Calculated properties

formula & case & method & remark & result \\
\hline
pristine copper (111) substrate & Br atom (bonded to Zr, and to Cu of the surface; one of 2 alike) of intact adsorbed ZrBr4, at a coverage of 1.14/nm² & r2SCAN ΔSCF on r2SCAN+rVV10 geometries & its lab check passed, but had no case like this & Br 3d5/2 core-level binding energy (CLBE, Fermi-level reference, aligned to one measured peak) 68.94 eV \\
a-Al$_2$O$_3$ with OH coverage of 7.2 nm⁻² & Br atom (bonded to Ti; accepting an H bond from O; one of 2 alike) of intact adsorbed TiBr4, at a coverage of 0.90/nm² & HSE06 ΔSCF on r2SCAN+rVV10 geometries & its lab check passed, but had no case like this; one small patch, and a learned potential made the glass; the surface is metastable, as it has a lower form; partly dissociated, with a bond stretched by over 18%; a bond of the surface opens & Br 3d5/2 BE (vs. E$_{vac}$ of the adsorbate-free surface, one-point calibration to experiment) 73.62 eV \\
O(2×2)/Ru(0001) surface with hcp-site O at 1/4 ML coverage & Br atom (bonded to Hf, and to Ru of the surface) of intact adsorbed HfBr4, at a coverage of 0.99/nm² & RPBE ΔSCF on r2SCAN+rVV10 geometries & its lab check passed, but had no case like this; partly dissociated, with a bond stretched by over 18%; a bond of the surface opens & Br 3d5/2 core-level binding energy (CLBE, Fermi-level reference, aligned to one measured peak) 69.09 eV \\
dried amorphous SiO2, with strained, exposed Si and 1.4 free OH per nm² & Br atom (in Br3Hf; bonded to Hf, and to Si of the surface) of reacted HfBr4 (split into Br3Hf (on O and Si) and Br (on Si)), coverage 0.69 per nm² & PBEsol ΔSCF on r2SCAN+rVV10 geometries & its lab check passed, but had no case like this; one small patch, and a learned potential made the glass; the surface is metastable, as it has a lower form; other products may be lower & Br 3d5/2 BE (vs. E$_{vac}$ of the adsorbate-free surface, one-point calibration to experiment) 75.85 eV \\
pristine ($\bar{1}$11) facet of m-HfO$_2$ & Br atom (bonded to Hf of the surface) of reacted HBr (split into Br (on Hf) and H (on O)), at a coverage of 0.76/nm² & PBEsol ΔSCF on r2SCAN+rVV10 geometries & its lab check passed, but had no case like this; other products may be lower & Br 3d5/2 BE (vs. E$_{vac}$ of the adsorbate-free surface, one-point calibration to experiment) 73.78 eV \\
pristine (010) facet of Pnma NiSi (smallest lattice constant b) & Br atom (bonded to Si; one of 3 alike) of intact adsorbed SiBr4, at a coverage of 0.89/nm² & PBEsol ΔSCF on r2SCAN+rVV10 geometries & its lab check passed, but had no case like this; the thin slab distorts; the surface is metastable, as it has a lower form; at best metastable, as a reacted form is lower; a charge-transfer final state, so the main line may lie higher & Br 3d5/2 core-level binding energy (CLBE, Fermi-level reference, aligned to one measured peak) 70.46 eV \\
gaseous dibromosilane (SiH2Br2) & Br atom (bonded to Si; one of 2 alike), single molecule in vacuum & r2SCAN ΔSCF on r2SCAN+rVV10 geometries & - & Br 3d5/2 binding energy (referenced to the vacuum level, calibrated to one measured line) 76.46 eV; Br 3d5/2 core-level shift with respect to H-bound Br in gaseous HBr -0.90 eV; initial-state contribution to the bromine 3d5/2 chemical shift from bromine bonded to hydrogen in HBr vapour -0.04 eV; Br 3d5/2 core-level shift minus its initial-state part, relative to Br bonded to H in gas-phase HBr -0.86 eV \\
gaseous tin tetrabromide (SnBr4) & Br atom (bonded to Sn; one of 4 alike), single molecule in vacuum & RPBE ΔSCF on r2SCAN+rVV10 geometries & - & Br 3d5/2 binding energy (referenced to the vacuum level, calibrated to one measured line) 76.15 eV; Br 3d5/2 core-level shift with respect to H-bound Br in gaseous HBr -1.21 eV \\
Ir(111) with one fcc-bound O atom per four top-layer Ir atoms (2×2 periodicity) & Br atom (bonded to Br, and to Ir of the surface) of intact adsorbed Br2, at a coverage of 0.98/nm² & RPBE ΔSCF on r2SCAN+rVV10 geometries & at best metastable, as a reacted form is lower & Br 3d5/2 core-level binding energy (CLBE, Fermi-level reference, aligned to one measured peak) 68.91 eV \\
bare TiN(100) surface & Br atom (bonded to Ti of the surface) of reacted HBr (split into Br (on Ti) and H (on Ti)), at a coverage of 0.86/nm² & r2SCAN ΔSCF on r2SCAN+rVV10 geometries & its lab check passed, but had no case like this; other products may be lower & Br 3d5/2 core-level binding energy (CLBE, Fermi-level reference, aligned to one measured peak) 68.43 eV \\
clean (001) face of TiSi$_2$ in the C54 structure & Br atom (bonded to H, and to Ti of the surface) of intact adsorbed HBr, at a coverage of 0.64/nm² & r2SCAN ΔSCF on r2SCAN+rVV10 geometries & its lab check passed, but had no case like this; the thin slab distorts; the surface is metastable, as it has a lower form; at best metastable, as a reacted form is lower & Br 3d5/2 core-level binding energy (CLBE, Fermi-level reference, aligned to one measured peak) 71.14 eV \\
bare non-crystalline InGaZnO$_4$ & Br atom (bonded to 2 Zn of the surface) of reacted HBr (split into Br (on Zn) and H (on O)), at a coverage of 0.86/nm² & PBEsol ΔSCF on r2SCAN+rVV10 geometries & its lab check passed, but had no case like this; one small patch, and a learned potential made the glass; other products may be lower & Br 3d5/2 BE (vs. E$_{vac}$ of the adsorbate-free surface, one-point calibration to experiment) 74.92 eV \\
Si(100)-(2×1), with one OH and one H on each dimer, and every OH on the same side of the row & Br atom (in HBr; bonded to H; accepting an H bond from O) of reacted HBr (split into Br (with no bond to the surface) and H (on O)), coverage 0.85 per nm² & HSE06 ΔSCF on r2SCAN+rVV10 geometries & its lab check passed, but had no case like this; other products may be lower & Br 3d5/2 BE (vs. E$_{vac}$ of the adsorbate-free surface, one-point calibration to experiment) 72.77 eV \\
amorphous Si$_3$N$_4$ surface with 4.3 NH$_2$ and 4.3 NH groups per nm² & Br atom (bonded to Si of the surface; accepting an H bond from N) of reacted HfBr4 (split into Br3Hf (on N) and Br (on Si)), at a coverage of 0.86/nm² & PBEsol ΔSCF on r2SCAN+rVV10 geometries & its lab check passed, but had no case like this; one small patch, and a learned potential made the glass; the surface is metastable, as it has a lower form; other products may be lower & Br 3d5/2 BE (vs. E$_{vac}$ of the adsorbate-free surface, one-point calibration to experiment) 73.41 eV \\
bare Rh(111) & Br atom (in BrSi; bonded to Si) of reacted SiBr4 (split into BrSi (on Rh) and 3 × Br (on Rh)), coverage 1.01 per nm² & RPBE ΔSCF on r2SCAN+rVV10 geometries & its lab check passed, but had no case like this; other products may be lower & Br 3d5/2 core-level binding energy (CLBE, Fermi-level reference, aligned to one measured peak) 69.40 eV \\
pristine molybdenum (110) substrate & Br atom (bonded to Hf, and to Mo of the surface; one of 2 alike) of intact adsorbed HfBr4, at a coverage of 0.89/nm² & PBEsol ΔSCF on r2SCAN+rVV10 geometries & its lab check passed, but had no case like this; partly dissociated, with a bond stretched by over 18% & Br 3d5/2 core-level binding energy (CLBE, Fermi-level reference, aligned to one measured peak) 69.53 eV \\